DFT results

At the r²SCAN+U level, U2Ca4O9 (space group P-3c1) shows a magnetic moment of 0.00 μB/atom.